First-principles data

Calculations on a Ga atom (bonded to 4 O; 3.58 Å from the defect) at an O vacancy holding one H (charge +1; as H on metal; the missing O was bonded to 1 Ga and 3 Zn; nearest metals Ga at 1.7 Å, Zn at 2.0 Å, Zn at 2.1 Å, Zn at 2.6 Å and Zn at 3.4 Å) in amorphous phase of In-Ga-Zn-O with 1:3:6 cation stoichiometry with LAK on r²SCAN geometries (remark: such values missed their lab check; a learned potential made the glass; the sign means little, as η is near 1) yield a quadrupole coupling C_Q of ⁷¹Ga of 19.5 MHz.
Calculations on an O atom (bonded to 3 In and 1 Zn; 3.49 Å from the defect) at an O vacancy with one H 4.6 Å away (charge -1; as H on metal; the missing O was bonded to 3 In and 1 Zn; the metals nearest to the vacant site are In at 1.7 Å, In at 2.3 Å, In at 2.5 Å, In at 2.5 Å and Zn at 3.5 Å) in amorphous In-Zn mixed oxide with a molar In-to-Zn ratio of 1:1 with r²SCAN (remark: such values missed their lab check; a learned potential made the glass; it may ionize in a larger cell; metals trap two of the electrons, and in HSE06 such forms are almost never as stable as charge +1) yield a quadrupole coupling C_Q of ¹⁷O of -2.54 MHz and a field-gradient asymmetry η of 0.86.
Calculations on the fluorine–aluminum complex (F_O–Al_Ti) in rutile titanium(IV) oxide (charge +1, spin 1/2, about C1 symmetry, nucleus: Al with 5 O at 1.85 to 1.94 Å and 1 F at 1.92 Å, part of the defect, 1.94 Å from the atom with the most spin) with HSE (remark: the isotropic part lacks core polarization) yield a principal ²⁷Al hyperfine value (smallest in size) of -17.6 MHz, a principal ²⁷Al hyperfine value (middle in size) of -20.9 MHz and a principal ²⁷Al hyperfine value (largest in size) of -20.9 MHz.
Calculations on the sulfur–nitrogen complex (S_C–N_C) in 4H-carborundum (4H polytype, charge 0, spin 1/2, on the hexagonal site of C and the quasi-cubic site of C, about Cs symmetry, nucleus: Si with 4 C at 1.88 to 1.90 Å, 2.75 Å from the atom with the most spin) with PBEsol on HSE06 geometries (remark: probably depends on the cell's size) yield a net spin on the atom (in its Voronoi cell) of 0.050 electrons.
With PBEsol ΔSCF on r²SCAN+rVV10 geometries, we obtain for a C atom (bonded to 3 H and O) of intact adsorbed MeOH on amorphous HfO2 with 6.7 F per nm² (coverage 0.84 per nm²) (remark: its lab check passed, but had no case like this; one small patch, and a learned potential made the glass; the surface is metastable, as it has a lower form; a bond of the surface opens) a core-level C 1s binding energy (from the vacuum level of the adsorbate-free surface, calibrated to one measured line) of 292.57 eV.
Calculations on the lanthanum–lanthanum complex (La_Hf–La_Hf) in zircon-type hafnium(IV) silicate (charge -1, spin 1/2, about C2h symmetry, nucleus: Hf with 8 O at 2.07 to 2.33 Å, 4.51 Å from the atom with the most spin, mean of 2 alike) with DD-PBE0 on HSE06 geometries yield a net spin on the atom (in its Voronoi cell) of -0.004 electrons.
With HSE06 ΔSCF on r²SCAN+rVV10 geometries, we obtain for an N atom (in C4H13N2Si; bonded to 2 H and Si; accepting an H bond from N) of the adsorbed product of the step N-SiH2(NHtBu)* + NH2 → N-SiH(NH2)(NHtBu)* + H (earlier: SiH2(NHtBu)2 binds at N-H and loses NHtBu as tBuNH2) on β-Si3N4(0001) surface with 6.0 NH2 and 6.0 NH groups per nm² (surface coverage 0.67 nm⁻²) (remark: its lab check passed, but had no case like this; the product may have lower forms) a core-level N 1s binding energy (from the vacuum level of the adsorbate-free surface, calibrated to one measured line) of 402.78 eV and a core-level N 1s binding-energy shift (relative to the substrate's own line) of 2.34 eV.
With LDA on PBEsol geometries, we obtain for randomly placed interstitial O atoms in CoSi (space group P213) (6.2 per 100 lattice sites, begun with parallel moments) a mean size of an atom's magnetic moment of 0.00 μB and a largest size of an atom's magnetic moment of 0.25 μB.
Calculations on SiH3(NMe2) adsorbed on fluorinated bixbyite In2O3(111), with 10.1 F per nm² (coverage 0.56 per nm², intact) with HSE06-D3//r²SCAN+rVV10 (remark: not checked against measurements; one of several forms of this termination) yield an adsorption energy (negative if bound) of -1.25 eV.
With HSE, we obtain for interstitial nickel (Ni_i) in zincblende gallium monoarsenide (space group F-43m, No. 216) (global-minimum configuration found for each charge state) a lowest principal value of the elastic dipole (positive if it expands the crystal) (charge 0) of 2.2 eV, a middle principal value of the elastic dipole (positive if it expands the crystal) (charge 0) of 2.2 eV and a highest principal value of the elastic dipole (positive if it expands the crystal) (charge 0) of 4.6 eV.
Calculations on the oxygen–cadmium complex (O_N–Cd_Ga) in hexagonal gallium mononitride (defect charge of 0) with r²SCAN yield a Bader charge of Ga (mean over 2 atoms 4.1 Å from the defect's centre) of 1.62 e.
With TASK, we obtain for a •N≡Si2Ga dangling bond with the N replaced by Se, near the interface of Si3N4 on polar-face Al0.25Ga0.75N (interface 1, a-Si3N4 on the metal face of Al0.25Ga0.75N(0001), 1.3 Å into the Si3N4) (remark: one site in one model; shallow levels aren't counted; the defect moves or rebonds away from this site) a stable charge with the Fermi level at the VBM of Al0.25Ga0.75N of 2 e and a stable charge with the Fermi level at the CBM of Al0.25Ga0.75N of 0.00 e.
With HSE, we obtain for the magnesium–hafnium complex (Mg_Ga–Hf_Ga) in monoclinic gallium sesquioxide (charge +1, spin 1/2, on the Ga site with 6 O at a mean 2.00 Å and the Ga site with 6 O at a mean 2.00 Å, about C1 symmetry, nucleus: Ga with 6 O at 1.93 to 2.09 Å, 2.09 Å from the atom with the most spin) (remark: the isotropic part lacks core polarization) an isotropic ⁶⁹Ga hyperfine coupling a of -41.4 MHz and an axial ⁶⁹Ga hyperfine coupling b (A∥ = a + 2b) of -0.36 MHz.
With r²SCAN, we obtain for an As vacancy with added NH near the interface of Al2O3 on As-terminated In0.5Ga0.5As(001) (d = 1.1 Å into In0.5Ga0.5As, interface 1: upper As-term. In0.5Ga0.5As(001)/Al2O3) (remark: one site in one model; includes a wider rearrangement of the stack; not checked against measurements) a binding energy (positive if bound) relative to a free NH radical (charge 0 before and after) of 4.65 eV and a binding energy (positive if bound) relative to a free NH radical (charge -1 before and after) of 5.06 eV.
With RPBE + transition-state theory with a kT/h prefactor, we obtain for oxygen vacancy near the a-La2O3/a-SiO2 interface (1.2 Å into the amorphous SiO2 from interface 1, total charge 0, reaction: Si-Si + H2O → Si-OH + H-Si) (remark: one path at one site in one model; a route with other bond changes is lower; the reactants have a lower arrangement; not checked against measurements) a log10 of the zero-point-corrected forward rate per second (at 125 °C) of -6.5 and a log10 of the zero-point-corrected forward rate per second (at 400 °C) of 1.7.
With r²SCAN, we obtain for a Ga atom (bonded to 5 O; 3.13 Å from the defect) at interstitial H (charge -1; as a hydroxyl; nearest metals Ga at 2.4 Å, In at 2.5 Å, In at 2.7 Å, In at 2.7 Å and In at 2.8 Å) in amorphous In-Ga mixed oxide with a molar In-to-Ga ratio of 2:1 (remark: such values missed their lab check; a learned potential made the glass; metals trap two of the electrons, and in HSE06 such forms are almost never as stable as charge +1) a quadrupole coupling C_Q of ⁷¹Ga of -15.0 MHz and a field-gradient asymmetry η of 0.71.